Simulation summary

rhombohedral barium metatitanate, sulfur atom occupying an oxygen lattice site
functional: DD-RSH-CAM
nearest-neighbour S–O distance, charge state +4: 1.55 Å
displacement of S from the lattice site in charge state +4: 1.42 Å
nearest-neighbour S–O distance, charge state +2: 1.67 Å
displacement of S from the lattice site in charge state +2: 0.25 Å
nearest-neighbour S–Ti distance, charge state 0: 2.30 Å
displacement of S from the lattice site in charge state 0: 0.07 Å